First-principles data

Compound & Symmetry & System & Theory & Result \\
\hline
Rb$_{3}$SbF$_{6}$ & #146 & - & SevenNet-l3i5 (machine-learned potential) & second-order elastic constant C$_{44}$ 10.26 GPa; Poisson's ratio (Voigt–Reuss–Hill average) 0.334; speed of sound (longitudinal, polycrystalline) 3.227 km s⁻¹; speed of sound (shear waves, polycrystal) 1.611 km s⁻¹; Debye temperature derived from elastic moduli 192.0 K \\
Cs$_{2}$GeCl$_{5}$Br & #107 & - & PET-MAD-S 1.6 (machine-learned potential) & second-order elastic constant C$_{44}$ 8.47 GPa; Poisson's ratio (Voigt–Reuss–Hill average) 0.285; speed of sound (longitudinal, polycrystalline) 2.361 km s⁻¹; speed of sound (shear waves, polycrystal) 1.294 km s⁻¹; Debye temperature derived from elastic moduli 136.2 K \\
Lu$_{2}$C & #164 & in the unit cell of Sc$_{2}$C & r2SCAN & second-order elastic constant C$_{44}$ -14.25 GPa \\
Ni$_{5}$In$_{2}$Pb & #139 & - & PET-OMat-S (machine-learned potential) & second-order elastic constant C$_{44}$ 66.63 GPa; Poisson's ratio (Voigt–Reuss–Hill average) 0.386 \\
HfPdAuAl & #216 & - & HSE06 & second-order elastic constant C$_{44}$ 24.12 GPa; Poisson's ratio (Voigt–Reuss–Hill average) 0.447; speed of sound (longitudinal, polycrystalline) 3.852 km s⁻¹; speed of sound (shear waves, polycrystal) 1.197 km s⁻¹; Debye temperature derived from elastic moduli 157.7 K \\
La$_{2}$Cu$_{2}$S$_{5}$ & #84 & - & MACE-MPA-0 (machine-learned potential) & second-order elastic constant C$_{44}$ 16.71 GPa; Poisson's ratio (Voigt–Reuss–Hill average) 0.364; speed of sound (longitudinal, polycrystalline) 4.546 km s⁻¹; speed of sound (shear waves, polycrystal) 2.100 km s⁻¹; Debye temperature derived from elastic moduli 250.3 K \\
Y$_{3}$PtZn$_{2}$ & #164 & - & SevenNet-0 (machine-learned potential) & second-order elastic constant C$_{44}$ 21.60 GPa; Poisson's ratio (Voigt–Reuss–Hill average) 0.378; speed of sound (longitudinal, polycrystalline) 3.813 km s⁻¹; speed of sound (shear waves, polycrystal) 1.691 km s⁻¹; Debye temperature derived from elastic moduli 201.8 K \\
MgHg3S4 & P-43m & - & HSE06 & second-order elastic constant C$_{44}$ 27.29 GPa; Poisson's ratio (Voigt–Reuss–Hill average) 0.359; speed of sound (longitudinal, polycrystalline) 3.665 km s⁻¹; speed of sound (shear waves, polycrystal) 1.718 km s⁻¹; Debye temperature derived from elastic moduli 196.7 K \\